DFT results

crystal	space group	system	functional	result
Sr3Al2N4	Pnna	-	HSE06	calculated band gap 3.0 eV
monoclinic Ag3TeS	P21/c, #14	carriers: holes	HSE06	hole mass in HSE06, in the lightest direction 0.27 mₑ; hole mass in HSE06, in the heaviest direction 1.49 mₑ; assured density-of-states mass of the holes in HSE06 0.60 mₑ; complexity factor of the holes in HSE06 1.3; assured complexity factor of the holes in HSE06 1.3; least vertical distance from the holes' band to the next, near its edge, in HSE06 0.38 eV
triclinic LaGd3Mo6O24	P1, #1	-	r2SCAN	volume 14 Å³/atom
hexagonal Sc6GaSi2	P-62m, #189	-	r2SCAN	density 3.53 g/cm³; energy above competing phases 34 meV/atom; cohesive energy 4.66 eV/atom; states at Fermi level 0.43 per eV per atom
tetragonal LiMg2InTe4	I-42m, #121	(102) facet	r2SCAN	ionization energy 5.7 eV
tetragonal Ta2Cr	P42/mnm, #136	-	r²SCAN+rVV10	bulk modulus 181 GPa
cubic ordered Ge0.125Si0.875	P-43m, #215	H(i) center	r2SCAN	binding energy of one added H atom -1.56 eV; volume that one added H atom takes up 7.5 Å³; change of the cell's net moment with one H atom added 0.00 μB
orthorhombic Sc4O4Se3	Amm2, #38	-	r²SCAN+rVV10, without spin-orbit coupling, over all directions	mean electron effective mass 0.19 m_e